Calculated properties

Crystal; Symmetry; Case; Method; Remark; Result
fragmentation of adsorbed CH3N(CH2)CH2CH2N(CH3)CH3 into CH3N(CH3)CH2CH2NCH3 and CH2 adspecies on Al-terminated NiAl(100); -; -; rev-vdW-DF2; the program warned about an electronic state; "carbon-nitrogen distance in the activated complex (bond being broken) 2.42 angstrom; transition-state imaginary-mode wavenumber with immobile slab atoms, sign dropped 194 cm^-1; net atomic Bader charges summed over the adsorbate in the transition state -1.60 e; ΔZPE‡ (forward) -0.14 eV"
Mo at the Rh(111)/bilayer graphene coincidence interface; -; interfacial area of 0.81 nm² per solute, 13:16 surface-cell matching, rotated 13.9°, strains of -1.6% and -1.6% applied to the graphene; r2SCAN+rVV10; "not checked against measurements; an idealized interface, with no sites tried inside the graphene; the host has moments that may be an artifact"; free-surface segregation energy from a substitutional site in bulk Rh (negative if bound) (solute on the graphene fracture surface) 6.70 eV
P at a subsurface interstitial site of the Si-terminated hexagonal-phase MoSi2(10-11) surface; -; 1.4 × 10¹⁴ P atoms/cm², most stable position in the 2.15–4.3 Å depth range; rev-vdW-DF2; "this method missed its lab check on pure metals; metastable, as a structure with a displaced host atom lies over 1 eV lower"; "energy change on absorbing one phosphorus atom from PH3 gas, leaving 3/2 H2 in the gas phase (negative if energy is released) 4.14 eV; energy with respect to surface-adsorbed P 5.52 eV"
gaseous TMDSO; -; name: 1,1,3,3-tetramethyldisiloxane; binary-encounter-Bethe (BEB) theory on G0W0 levels//ωB97X-D3(BJ); not checked against measurements; incident electron energy at maximum ionization cross section 71 eV
amorphous InGaZnO4 (cooled at 270 K/ps); -; "hydroxyl's O at interstitial H (charge -1; with two electrons trapped on metals)"; HSE06 ΔSCF on r2SCAN geometries; "a learned potential made the glass; without the cell's charged background, about 0.2 eV higher per unit of positive charge; some sites may ionize in a larger cell; some sites aren't minima in HSE06; most sites include a lasting rearrangement of the glass; most sites are probably less stable than at charge +1"; ΔE_B(O 1s) averaged over the 5 sites with a first coordination shell of 1 In and 2 Zn, measured from the mean O value in the film without defects 1.21 eV
2H-AlN; -; complex formed by a Ti atom occupying an Al lattice site and a Zn atom occupying an Al lattice site (TiAl–ZnAl), charge +1, spin 1/2, about Cs symmetry, nucleus: N with 3 Al at 1.85 to 1.88 Å and 1 Zn at 1.95 Å, 3.29 Å from the atom with the most spin, mean of 2 alike; PBEsol on HSE06 geometries; -; "¹⁴N isotropic hyperfine coupling constant 1.90 MHz; nitrogen-14 anisotropic hyperfine parameter (A∥ − a)/2 3.84 MHz; ¹⁴N NQCC 1.16 MHz; N↑ − N↓ in the atom's Voronoi cell 0.076 electrons"
CH3CH2OH* → CH3CHOH* + H* on Rh(111) already carrying 3.0 × 10¹⁴ PF3/cm²; -; in-plane cell area 1.01 nm²; rev-vdW-DF2; this method missed its lab check on clean surfaces' barriers; "energy barrier for the surface reaction from the adsorbed initial state 0.63 eV; reverse barrier height, E_b,rev, from products at infinite separation on the surface 0.80 eV; change in transition-state energy from the clean surface, with both energies relative to the gas -0.17 eV"
BN; F-43m; Pb atom occupying a B lattice site (PbB); DD-RSH-CAM; "not converged with the cell's size; this method missed its lab check on levels"; emission linewidth at 300 K for hole capture by the 0 charge state 0.67 eV
amorphous Al2O3 on amorphous InGaZn4O7; -; "O atom (bonded to 1 H at 0.96 Å, 2 Zn at 1.96 to 2.07 Å and 1 In at 2.21 Å; bonded to the added H; 2.9 Å into the amorphous InGaZn4O7 from the interface) at Mg on Zn's site with added H (charge +1; 2.2 Å into the amorphous InGaZn4O7 from the interface) in a stack"; r2SCAN ΔSCF on HSE06 geometries; "atoms' shifts narrowly missed their lab check; one small model of the interface"; defect-induced shift in the O 1s binding energy of the same atom 2.26 eV
argutite (GeO2); -; Be hopping between interstitial positions, path: the lowest for long-range travel along one line, charge +2; r2SCAN; not checked against measurements; "diffusion energy barrier 0.65 eV; migration volume (positive if pressure raises the barrier) 0.7 Å³; dE_m/dε for in-plane biaxial strain, (001) plane (ε > 0 in tension) -57 meV/%; lowest (signed) strain coefficient of the migration energy among orientations, under uniaxial tension along [100] -26 meV/%; upper limit over orientations of the slope of hopping barrier versus tensile strain, uniaxial loading along [100] -4 meV/%"
ZrO2:Y,W (12.5 and 6.25 cat%, respectively) in the monoclinic P21/c phase; -; stress-free, Zr26Y4W2O64 SQS supercell, one configuration; r2SCAN; not checked against measurements; energy above the polar orthorhombic phase (Pca2_1) -40.3 meV per formula unit
reaction Cu(Me-amd)* → Cu(CH3NC(CH2)NCH3)* + H* on Al/Cu-terminated θ-CuAl2(101); -; Me-amd: N,N'-dimethylacetamidinate; harmonic transition-state theory on optB88-vdW//rev-vdW-DF2; the same calculation in rev-vdW-DF2 missed its lab check on barriers; "200 °C forward rate constant, log10(k/s⁻¹) -1.8; 300 °C forward rate constant, log10(k/s⁻¹) 0.5; 400 °C forward rate constant, log10(k/s⁻¹) 2.1; log10 of the site-normalized backward rate constant in s⁻¹ at unit coverages, 300 °C 6.5; log10 γ at 300 °C, γ = reaction probability per gas-surface collision 0.0"
HfC; Fm-3m; interstitial Al atom (Al_i); r2SCAN; -; "Bader charge on Al 2.27 e; μ(Al) 0 μB; relaxation volume ΔV_rel 18.1 Å³; nearest Al–C separation 1.97 angstrom; nearest Al–Hf separation 2.36 angstrom"
the reaction HfCpCl2* → HfCpCl* + Cl* on Si-terminated HfSi(210) (axes b < c < a); -; -; rev-vdW-DF2; this method puts whole depositions too far uphill; surface reaction energy ΔE, each adsorbate in its own cell 0.42 eV
clean bixbyite In2O3(111) surface; -; etch step Br2(g) → Br (on 1 O) + Br (on 2 In) (Br2 breaking its Br-Br bond), simulation cell of 1.78 nm²; HSE06-D3(BJ)//r2SCAN+rVV10; "not checked against measurements; a barrierless path may exist; a lower path may exist"; "activation energy from the adsorbed state 0.19 eV; transition-state energy minus the sum of the isolated reactant energies -0.61 eV; reverse barrier 0.98 eV"
Ge at the Σ11 (113)[1-10] symmetric tilt grain boundary in fcc Cu; -; one solute atom per 0.85 nm²; RPBE; only its sign in r2SCAN was checked against measurements; change in Griffith work of interfacial separation per solute atom (Rice-Wang, negative if embrittling), solute at the energetically preferred site on either fracture surface -0.61 eV